DFT results

1. hydroxylated (101) face of α-cristobalite SiO2 with 4.9 OH nm⁻² present as single silanols, band of the bend of OH bonded to Si (mixed with the Si-O stretch of OH bonded to Si; motion of the slab's own bonds; the lower in wavenumber of 2 such; one mode per cell) at the reacting site before the step O-MoCl4* + H2O → O-MoCl3(OH)* + HCl (earlier: MoCl5 binds at O-H and loses Cl as HCl), supercell cross-section 1.6 nm²: PBEsol (remark: such values missed their lab check in r2SCAN+rVV10) ω_harm 887 cm^-1
2. clean Si(001)-(2×1) surface, band of the twist of SiH2 bonded to Cl and Ge (one mode per cell) at the reacting site after the step SiH3Cl(g) → SiH2Cl* + H* (at the two atoms of one dimer (bare Si and bare Ge)), supercell cross-section 2.4 nm²: PBEsol (remark: the product may have lower forms) ω_harm 639 cm^-1
3. uncovered (111) face of iridium, band of the rock of CH2 bonded to two C (the lower in wavenumber of 2 such; 2 modes per cell) at the reacting site after the step Ru(EtCp)2 → C14H17Ru* + H* (Ru(EtCp)2 dissociates at a C-H bond of an ethyl's CH3), supercell cross-section 1.0 nm²: r2SCAN+rVV10 (remark: such values missed their lab check in r2SCAN+rVV10; the product may have lower forms) mean harmonic wavenumber weighted by IR intensity 345 cm^-1, harmonic frequency ω of the deuterated analog (D for H) 291 cm^-1
4. wurtzite AlN (P63mc), B on Al's site next to Mg on Al's site, charge 0, Cs symmetry, local vibrational mode: the 2nd highest of 3: r2SCAN (remark: may lie within the host's longitudinal optical band) harmonic vibrational wavenumber 930 cm^-1, harmonic local-mode frequency with boron-10 substituted for the defect's boron-11 atom 954 cm^-1
5. Mo(110) with 0.5 ML O in threefold hollows, (2×1), band of the torsion of CH3 bonded to N (one mode per cell) at the reacting site after the step SiMe3(NMe2) → SiMe3* + NMe2*, supercell cross-section 1.1 nm²: rev-vdW-DF2 (remark: such values missed their lab check in r2SCAN+rVV10; the product may have lower forms) ω_harm 318 cm^-1
6. zinc-blende GaAs (F-43m), S on As's site next to interstitial H, charge 0, C3v symmetry, local vibrational mode: the 3rd highest of 4, 2-fold degenerate: HSE06 at r2SCAN's lattice (remark: may lie within the host's longitudinal optical band) harmonic wavenumber for a supercell of 64 lattice sites with single-k-point sampling 303 cm^-1
7. β-phase Si3N4 (0001) surface with areal densities of 6.0 NH2/nm² and 6.0 NH/nm², band of the bend of NH bonded to two Si (the higher in wavenumber of 2 such; one mode per cell) at the reacting site before the step N-MoF5* + NH3 → N-MoF4(NH2)* + HF (earlier: MoF6 binds at N-H and loses F as HF; one surface proton had also moved), supercell cross-section 1.5 nm²: PBEsol (remark: such values missed their lab check in r2SCAN+rVV10) ω_harm 1202 cm^-1
8. amorphous InGaZnO4 with 6.9 OH per nm², band of the umbrella of CH3 bonded to Si (2 modes per cell) at the reacting site before the step O-H* + O-SiMe2(NMe2)* → (O)2SiMe2* + HNMe2 (earlier: SiMe2(NMe2)2 binds at O-H and loses NMe2 as HNMe2), 1.2 nm² cell: PBEsol (remark: such values missed their lab check in r2SCAN+rVV10; one small patch, and a learned potential made the glass) mean harmonic wavenumber weighted by IR intensity 1214 cm^-1
9. B1 MgO, complex of a gallium dopant on a magnesium site and a boron dopant on a magnesium site, charge +2, Cs symmetry, local vibrational mode: the 3rd highest of 4, mostly of atoms other than the defect's B: RPBE at r2SCAN's lattice (remark: its lab check passed, but had no case like this) harmonic vibrational wavenumber 839 cm^-1
10. pristine InP(110), band of the symmetric N-C stretch of CH3 bonded to N (one mode per cell) at the reacting site after the step SiMe3(NMe2) → SiMe3* + NMe2*, supercell cross-section 1.5 nm²: rev-vdW-DF2 (remark: the product may have lower forms) ω_harm 935 cm^-1
11. hydroxylated m-HfO2(-111) with 2.3 terminal and 2.3 bridging OH groups per nm², band of the symmetric C-H stretch of CH2 bonded to C and Ga (one mode per cell) at the reacting site after the step O-H* + GaEt3 → O-GaEt2* + C2H6, supercell cross-section 1.3 nm²: rev-vdW-DF2 (remark: such values missed their lab check in r2SCAN+rVV10; the product may have lower forms) ω_harm 2925 cm^-1
12. sinoite (Si2N2O), complex of an oxygen antisite on the nitrogen site and a boron dopant on a silicon site, charge 0, C1 symmetry, local vibrational mode: the highest of 2, mainly a stretch of O-B: RPBE at r2SCAN's lattice (remark: its lab check passed, but had no case like this; may lie within the host's longitudinal optical band) harmonic vibrational wavenumber 1210 cm^-1
13. uncovered (0001) face of ruthenium, band of the Ru-F stretch of F bonded to Ru and W (mixed with the skeletal bend at W bonded to five F and three Ru; one mode per cell) at the reacting site before the step WF5* → WF4* + F* (earlier: WF6 dissociates at its bond to F), supercell cross-section 1.0 nm²: rev-vdW-DF2 (remark: such values missed their lab check in r2SCAN+rVV10) ω_harm 306 cm^-1
14. CuAu-type In0.5Ga0.5As, complex of a tellurium dopant on an arsenic site and a beryllium dopant on a gallium site, In and Ga in alternate (001) planes (the real alloy is mostly random), charge 0, Cs symmetry, local vibrational mode: the highest of 3, mainly a stretch of As-Be: RPBE at r2SCAN's lattice harmonic wavenumber for a supercell of 64 lattice sites with single-k-point sampling 502 cm^-1
15. uncovered (110) face of tantalum, band of the skeletal bend at CH bonded to two C and two Ta (mixed with the symmetric Ta-C stretch of CH bonded to two C and two Ta; the lower in wavenumber of 2 such; 2 modes per cell) at the reacting site after the step RuCp2 → Ru(C5H5)* + C5H5*, supercell cross-section 1.2 nm²: rev-vdW-DF2 (remark: such values missed their lab check in r2SCAN+rVV10; the product may have lower forms) mean harmonic wavenumber weighted by IR intensity 517 cm^-1
16. zinc-blende ZnS(110) with 1 ML of H2S (one per surface Zn), one-third dissociated into SH and H, gain peak (mostly the antisymmetric deformation of CH3 bonded to Si; the lower in wavenumber of 2 such) in the infrared difference spectrum (after less before, reacting groups only, field normal to the surface, 20 cm-1 line width) of the step S-H* + SiMe3(NMe2) → S-SiMe3* + HNMe2, supercell cross-section 1.2 nm²: r2SCAN+rVV10 (remark: the product may have lower forms) ω_harm 1431 cm^-1
17. alpha-Al2O3 (R-3c), complex of a lanthanum dopant on an aluminum site and a carbon dopant on an aluminum site, charge +2, C1 symmetry, local vibrational mode: the 2nd highest of 3: RPBE at r2SCAN's lattice (remark: its lab check passed, but had no case like this) harmonic vibrational wavenumber 1379 cm^-1
18. zinc-blende GaP, phosphorus self-interstitial, charge -1, C2 symmetry, further mode above the host's phonon bands: the 2nd highest of 2, largest on a P with 4 Ga as neighbours: r2SCAN harmonic vibrational wavenumber 414 cm^-1
19. cubic Y2O3 (Ia-3), N on O's site next to Si on Y's site, charge -2, C1 symmetry, local vibrational mode: the highest of 3, mainly a stretch of Si-N: HSE06 at r2SCAN's lattice (remark: its lab check passed, but had no case like this) harmonic vibrational wavenumber 872 cm^-1
20. wurtzite GaN (P63mc), Fe on Ga's site next to Si on Ga's site, charge 0, C1 symmetry, local vibrational mode: the 3rd highest of 8, mainly a stretch of N-Si: PBEsol at r2SCAN's lattice (remark: may lie within the host's longitudinal optical band) harmonic vibrational wavenumber 742 cm^-1
21. hexagonal La2O3, complex of a zirconium dopant on a lanthanum site and an aluminum dopant on a lanthanum site, charge -1, C1 symmetry, further mode above the host's phonon bands: the only one, largest on an O with 1 Zr, 3 La and 2 O as neighbours: r2SCAN harmonic vibrational wavenumber 594 cm^-1
22. monoclinic ZrO2, complex of a nitrogen dopant on an oxygen site and a hafnium dopant on a zirconium site, charge +2, at a 3-fold site of O, C1 symmetry, local vibrational mode: the only one, mainly a stretch of O-N: HSE06 at r2SCAN's lattice (remark: its lab check passed, but had no case like this) harmonic vibrational wavenumber 1063 cm^-1
23. Ge(111), with one H on each top Ge atom, band of the bend of GeH bonded to three Ge (8 modes per cell) at the reacting site after the step Ge-H* + Hf(NMe2)4 → Ge-Hf(NMe2)3* + HNMe2, 1.2 nm² cell: rev-vdW-DF2 (remark: the product may have lower forms) mean harmonic wavenumber weighted by IR intensity 539 cm^-1
24. 4H-SiC, complex of a vanadium dopant on a silicon site and a carbon antisite on the silicon site, 4H polytype, charge 0, C1 symmetry, local vibrational mode: the 2nd highest of 6, in a phonon gap: r2SCAN (remark: its lab check passed, but had no case like this) harmonic vibrational wavenumber 701 cm^-1, harmonic wavenumber for a supercell of 96 lattice sites with single-k-point sampling 688 cm^-1, harmonic frequency with ¹³C substituted for ¹²C at the defect C atom 698 cm^-1, harmonic frequency with one ¹²C atom 1.68 Å from the defect's C replaced by ¹³C 694 cm^-1
25. cubic diamond (C), complex of the carbon self-interstitial and an arsenic substitutional, charge -1, Cs symmetry, local vibrational mode: the 2nd highest of 5 found about its light atoms: PBEsol at r2SCAN's lattice (remark: the defect has a further local mode, which wasn't calculated) harmonic vibrational wavenumber 1645 cm^-1